Relaxed structures from a DFT study of rock-salt MgO with 1 Zr for Mg and 2 Li for Mg in 16 formula units; lowest arrangement found, stress-free

They can include metastable forms, forms that only their symmetry keeps from distorting, and reference structures, such as a clean host or a free molecule. Many lattices were held, and may come from another functional. Learned potentials proposed many of the starting structures, and made any amorphous part.

A crystal, started in the rock salt structure (Li2Mg13ZrO16), loosely relaxed in PBEsol with the lattice free:
{"group": "Fmm2", "cell": {"a": 8.515, "b": 11.957, "c": 11.952}, "sites": [["Li", "4a", 0, 0, 0.7614], ["Li", "4a", 0, 0, 0.9922], ["Mg", "4a", 0, 0, 0.5131], ["Mg", "8c", 0, 0.2425, 0.756], ["Mg", "8c", 0, 0.2478, 0.0055], ["Mg", "16e", 0.2387, 0.1248, 0.8839], ["Mg", "16e", 0.242, 0.1259, 0.6281], ["O", "8b", 0.25, 0.25, 0.0058], ["O", "8b", 0.25, 0.25, 0.2558], ["O", "8c", 0, 0.1232, 0.3792], ["O", "8c", 0, 0.1275, 0.1356], ["O", "8c", 0, 0.1293, 0.627], ["O", "8c", 0, 0.1303, 0.8821], ["O", "8d", 0.2431, 0, 0.5062], ["O", "8d", 0.2446, 0, 0.2555], ["Zr", "4a", 0, 0, 0.252]]}

A crystal, started in the rock salt structure (Li2Mg13ZrO16), loosely relaxed in PBEsol with the lattice free:
{"group": "Cm", "cell": {"a": 8.426, "b": 11.993, "c": 7.329, "beta": 125.04}, "sites": [["Li", "4b", 0.1243, 0.1279, 0.7643], ["Mg", "2a", 0.001, 0, 0.9855], ["Mg", "2a", 0.0019, 0.5, 0.0109], ["Mg", "2a", 0.2588, 0.5, 0.5067], ["Mg", "4b", 0.1331, 0.3701, 0.7543], ["Mg", "4b", 0.2541, 0.2562, 0.5039], ["Mg", "4b", 0.37, 0.3715, 0.2473], ["Mg", "4b", 0.3759, 0.1271, 0.2413], ["Mg", "4b", 0.4991, 0.2505, 0.9958], ["O", "2a", 0.2508, 0.5, 0.9997], ["O", "2a", 0.2585, 0, 0.0136], ["O", "2a", 0.4952, 0.5, 0.4854], ["O", "2a", 0.4981, 0, 0.5015], ["O", "4b", 0.127, 0.375, 0.2506], ["O", "4b", 0.1277, 0.1236, 0.2542], ["O", "4b", 0.2533, 0.2525, 0.0044], ["O", "4b", 0.3728, 0.375, 0.7505], ["O", "4b", 0.3808, 0.1239, 0.7488], ["O", "4b", 0.4978, 0.2463, 0.4928], ["Zr", "2a", 0.2471, 0, 0.509]]}

A crystal, started in the rock salt structure (Li2Mg13ZrO16), loosely relaxed in PBEsol with the lattice free:
{"group": "C2", "cell": {"a": 8.428, "b": 12.001, "c": 7.331, "beta": 125.08}, "sites": [["Li", "4c", 0.1075, 0.8735, 0.7312], ["Mg", "2a", 0, 0.247, 0], ["Mg", "2a", 0, 0.7594, 0], ["Mg", "2a", 0, 0.9994, 0], ["Mg", "4c", 0.1171, 0.1284, 0.7437], ["Mg", "4c", 0.1271, 0.6323, 0.7457], ["Mg", "4c", 0.1293, 0.3739, 0.7476], ["Mg", "4c", 0.2379, 0.0002, 0.4876], ["Mg", "4c", 0.2431, 0.7549, 0.499], ["O", "2b", 0, 0.0089, 0.5], ["O", "2b", 0, 0.2529, 0.5], ["O", "2b", 0, 0.5018, 0.5], ["O", "2b", 0, 0.7478, 0.5], ["O", "4c", 0.1176, 0.3781, 0.2473], ["O", "4c", 0.1239, 0.6255, 0.2474], ["O", "4c", 0.1254, 0.1271, 0.2499], ["O", "4c", 0.1286, 0.8773, 0.2497], ["O", "4c", 0.2431, 0.5059, 0.9922], ["O", "4c", 0.2457, 0.2485, 0.9918], ["Zr", "2a", 0, 0.4986, 0]]}

A crystal, started in the rock salt structure (Li2Mg13ZrO16), loosely relaxed in PBEsol with the lattice free:
{"group": "I4/mmm", "cell": {"a": 8.502, "c": 8.419}, "sites": [["Li", "4c", 0, 0.5, 0], ["Mg", "2a", 0, 0, 0], ["Mg", "8h", 0.2437, 0.2437, 0], ["Mg", "16n", 0, 0.2615, 0.244], ["O", "4d", 0, 0.5, 0.25], ["O", "4e", 0, 0, 0.2521], ["O", "8f", 0.25, 0.25, 0.25], ["O", "8i", 0, 0.2432, 0], ["O", "8j", 0, 0.2442, 0.5], ["Zr", "2b", 0, 0, 0.5]]}

A crystal, started in the rock salt structure (Li2Mg13ZrO16), loosely relaxed in PBEsol with the lattice free:
{"group": "Imm2", "cell": {"a": 8.408, "b": 8.526, "c": 8.444}, "sites": [["Li", "4c", 0.2416, 0, 0.9928], ["Mg", "2a", 0, 0, 0.2444], ["Mg", "2a", 0, 0, 0.757], ["Mg", "2b", 0, 0.5, 0.2546], ["Mg", "4c", 0.2463, 0, 0.5053], ["Mg", "4d", 0, 0.2395, 0.0053], ["Mg", "4d", 0, 0.2454, 0.4949], ["Mg", "8e", 0.2451, 0.2575, 0.2517], ["O", "2a", 0, 0, 0.0007], ["O", "2a", 0, 0, 0.5003], ["O", "2b", 0, 0.5, 0.5023], ["O", "2b", 0, 0.5, 0.9971], ["O", "4c", 0.2472, 0.5, 0.7563], ["O", "4c", 0.2498, 0.5, 0.2473], ["O", "4d", 0, 0.25, 0.2507], ["O", "4d", 0, 0.2521, 0.7499], ["O", "8e", 0.2497, 0.2432, 0.5009], ["Zr", "2b", 0, 0.5, 0.7424]]}

A crystal, started in the rock salt structure (Li2Mg13ZrO16), relaxed in PBEsol with the lattice free:
{"group": "Cm", "cell": {"a": 11.98, "b": 8.476, "c": 8.454, "beta": 134.89}, "sites": [["Li", "2a", 0.0027, 0, 0.0089], ["Li", "2a", 0.2357, 0, 0.4936], ["Mg", "2a", 0.0021, 0, 0.5008], ["Mg", "2a", 0.242, 0, 0.9896], ["Mg", "2a", 0.2566, 0.5, 0.5051], ["Mg", "2a", 0.2571, 0.5, 0.0111], ["Mg", "2a", 0.4967, 0, 0.996], ["Mg", "4b", 0.0028, 0.2388, 0.246], ["Mg", "4b", 0.2409, 0.2523, 0.2443], ["Mg", "4b", 0.257, 0.2442, 0.7552], ["Mg", "4b", 0.4974, 0.2579, 0.7568], ["O", "2a", 0.0071, 0.5, 0.7561], ["O", "2a", 0.2423, 0.5, 0.7431], ["O", "2a", 0.2489, 0.5, 0.2498], ["O", "2a", 0.2496, 0, 0.7554], ["O", "2a", 0.2547, 0, 0.2489], ["O", "2a", 0.4951, 0.5, 0.2527], ["O", "2a", 0.4996, 0, 0.254], ["O", "2a", 0.4997, 0.5, 0.743], ["O", "4b", 0.2493, 0.2499, 0.0004], ["O", "4b", 0.2497, 0.2563, 0.5007], ["O", "4b", 0.4989, 0.2478, 0.5005], ["O", "4b", 0.4993, 0.2432, 0.0004], ["Zr", "2a", 0.4955, 0, 0.5005]]}

A crystal, started in the rock salt structure (Li2Mg13ZrO16), relaxed in r2SCAN+rVV10 with the lattice free:
{"group": "Cm", "cell": {"a": 11.922, "b": 8.438, "c": 8.416, "beta": 134.88}, "sites": [["Li", "2a", 0.0025, 0, 0.0085], ["Li", "2a", 0.2356, 0, 0.4936], ["Mg", "2a", 0.0022, 0, 0.5008], ["Mg", "2a", 0.2417, 0, 0.9891], ["Mg", "2a", 0.2569, 0.5, 0.5052], ["Mg", "2a", 0.2573, 0.5, 0.0115], ["Mg", "2a", 0.4966, 0, 0.9961], ["Mg", "4b", 0.0028, 0.2385, 0.2458], ["Mg", "4b", 0.2406, 0.2526, 0.2439], ["Mg", "4b", 0.2572, 0.2439, 0.7554], ["Mg", "4b", 0.4974, 0.2582, 0.7571], ["O", "2a", 0.0074, 0.5, 0.7574], ["O", "2a", 0.2433, 0.5, 0.7441], ["O", "2a", 0.2489, 0.5, 0.2499], ["O", "2a", 0.2496, 0, 0.7555], ["O", "2a", 0.2536, 0, 0.2477], ["O", "2a", 0.495, 0.5, 0.2526], ["O", "2a", 0.4996, 0, 0.253], ["O", "2a", 0.4997, 0.5, 0.7431], ["O", "4b", 0.2493, 0.2499, 0.0004], ["O", "4b", 0.2498, 0.2563, 0.5007], ["O", "4b", 0.499, 0.2488, 0.5005], ["O", "4b", 0.4993, 0.2432, 0.0004], ["Zr", "2a", 0.4954, 0, 0.5005]]}

A crystal, started in the rock salt structure (Li2Mg13ZrO16), relaxed in LDA with the lattice free:
{"group": "Cm", "cell": {"a": 11.84, "b": 8.379, "c": 8.359, "beta": 134.88}, "sites": [["Li", "2a", 0.0028, 0, 0.009], ["Li", "2a", 0.2352, 0, 0.4933], ["Mg", "2a", 0.0022, 0, 0.5007], ["Mg", "2a", 0.2419, 0, 0.9893], ["Mg", "2a", 0.2568, 0.5, 0.5052], ["Mg", "2a", 0.2574, 0.5, 0.0113], ["Mg", "2a", 0.4967, 0, 0.9961], ["Mg", "4b", 0.0028, 0.2387, 0.2459], ["Mg", "4b", 0.2407, 0.2523, 0.2441], ["Mg", "4b", 0.257, 0.2442, 0.7552], ["Mg", "4b", 0.4974, 0.258, 0.757], ["O", "2a", 0.0073, 0.5, 0.7573], ["O", "2a", 0.2434, 0.5, 0.7442], ["O", "2a", 0.249, 0.5, 0.2499], ["O", "2a", 0.2495, 0, 0.755], ["O", "2a", 0.2532, 0, 0.2475], ["O", "2a", 0.4955, 0.5, 0.2528], ["O", "2a", 0.4996, 0, 0.2531], ["O", "2a", 0.4997, 0.5, 0.7432], ["O", "4b", 0.2494, 0.2499, 0.0005], ["O", "4b", 0.2497, 0.256, 0.5007], ["O", "4b", 0.4989, 0.2487, 0.5004], ["O", "4b", 0.4993, 0.2434, 0.0004], ["Zr", "2a", 0.4953, 0, 0.5006]]}
